Simulation summary

## amorphous GaZnO_x (Ga/Zn = 1/1), Ga atom (neighbours O at 1.81, 1.87 and 1.92 Å; nearest metal Zn at 2.79 Å; 2.84 Å from the defect) with the most spin in its sphere at an O vacancy holding one H (charge 0; as H on metal; the missing O was bonded to 2 Ga and 1 Zn; nearest metals Zn at 1.8 Å, Ga at 1.9 Å, Zn at 2.5 Å, Ga at 2.8 Å and Ga at 3.3 Å)
HSE06 on r²SCAN geometries results
remark: a learned potential made the glass; this form is never the stable one in HSE06
net s spin on the atom (in its PAW sphere): 0.144 electrons
net p spin on the atom (in its PAW sphere): 0.125 electrons
net d spin on the atom (in its PAW sphere): 0.006 electrons

## 5-layer stack of BN in Ab Bc Ab Bc Ab stacking, atomic planes listed from the bottom, A/B/C for anions and a/b/c for cations
optB86b-vdW results
remark: not checked against measurements
mean electrostatic potential at layer 2's atoms minus layer 1's (from the bottom): 157.0 mV
mean electrostatic potential at layer 3's atoms minus layer 2's (from the bottom): -133.0 mV
mean electrostatic potential at layer 4's atoms minus layer 3's (from the bottom): 133.0 mV
mean electrostatic potential at layer 5's atoms minus layer 4's (from the bottom): -157.0 mV

## atomic Cl adsorbate on non-crystalline Ta2O5 with 4.7 OH per nm², 0.79/nm² coverage
r²SCAN+rVV10 results
remark: one small patch, and a learned potential made the glass; the surface is metastable, as it has a lower form
shortest bond from adsorbate Cl to surface Ta: 2.46 Å

## clean TiN(100), reaction [C4H7O]* + Ru(EtCp)(dmpd) → dmpd* + [C4H7O]Ru(EtCp)* (Ru(EtCp)(dmpd) = (2,4-dimethylpentadienyl)(ethylcyclopentadienyl)ruthenium) at a full inhibitor layer of butanal (bound by butanal → C4H7O* + ½ H2; 5.6 per nm²), cell footprint 1.78 nm², gas pressure set to 10 Pa
transition-state theory on optB88-vdW//r²SCAN+rVV10 results
remark: not checked against measurements; from a constrained structure, not a true saddle; the final products' energy is unknown; with estimated vibrations
log10 of the net rate per site in s⁻¹, ignoring competing reactions (150 °C): -65.9
log10 of the net rate per site in s⁻¹, ignoring competing reactions (250 °C): -53.6
log10 of the net rate per site in s⁻¹, ignoring competing reactions (350 °C): -45.2

## β-silicon nitride, point defect Si_i, spin state with total moment 0 μB for defect charge -2 and 1 μB for defect charge -3
r²SCAN results
remark: a lower electronic state was found; such values missed their lab check
relaxation energy (charge -2, from the geometry of charge -3): 1.38 eV

## single H-for-Al substitution in the surface plane of NiAl(110) with mixed Al/Ni termination, H sits at the side of the vacancy, whose formation is included
rev-vdW-DF2 results
height of H above the clean surface's top atoms: 0.71 Å
displacement of H from the lattice site: 2.39 Å
distance from H to the nearest Ni: 1.71 Å
distance from H to the nearest Al: 1.97 Å
Bader charge of H: -0.43 e
largest displacement of a host atom: 0.11 Å

## amorphous InGaO_x (In/Ga = 3/1), Ga atom (bonded to 5 O; 3.24 Å from the defect) at interstitial H (charge -1; as H on metal; nearest metals In at 1.7 Å, Ga at 2.3 Å, In at 3.0 Å, Ga at 3.2 Å and Ga at 3.2 Å)
r²SCAN results
remark: not checked against measurements; a learned potential made the glass; the structure isn't a minimum in HSE06; usually not the lowest form at this charge; includes a lasting rearrangement of the glass; without the cell's charged background, about 0.2 eV higher per unit of positive charge; with the core hole its sign may differ
initial-state Ga 1s binding-energy shift (relative to its element's mean in the defect-free film): -0.05 eV
initial-state Ga 1s binding-energy shift (relative to the same atom without the defect): 0.26 eV

## single gas-phase pair of neutral Co and Sr atoms, lowest electronic state found, head-on collision, vs. center-of-mass energy
scalar-relativistic MP2 results
remark: not checked against measurements
distance of closest approach (at 100 eV): 1.000 Å
distance of closest approach (at 300 eV): 0.798 Å
distance of closest approach (at 1000 eV): 0.588 Å
distance of closest approach (at 3000 eV): 0.4077 Å

## polar orthorhombic (Pca21) Hf0.5Zr0.5O2 with Y on 6.25% of the cation sites and compensating vacancies on 1.56% of the O sites, (001) film at +3% biaxial strain, one quasi-random Hf15Zr15Y2O63 cell
HSE06 on r²SCAN+rVV10 geometries results
remark: not checked against measurements
calculated band gap (counting any defect levels): 4.89 eV

## gas-phase dissociative ionization e⁻ + BCl2(NMe2) → BCl(NMe2)⁺ + Cl + 2 e⁻
B2GP-PLYP-D3(BJ)//ωB97X-D3(BJ) results
remark: not checked against measurements
thermochemical threshold energy at 0 K: 11.43 eV

## single Al atom on free-standing ML h-BN with an N-rich 5-7 tilt grain boundary (N-N bonds, misorientation 21.8°)
r²SCAN+rVV10 results
remark: not checked against measurements; the highest hop lies on one face, not in the crossing
barrier to pass through the sheet from its deepest site: 2.61 eV

## cubic rhodium silicide (RhSi) in P213, no. 198, slip on (001) with slip vector [110], glide plane in the 1.43 Å interlayer gap
RPBE on r²SCAN geometries results
remark: not checked against measurements
unstable stacking fault energy (relaxed only along the normal): 1885 mJ/m²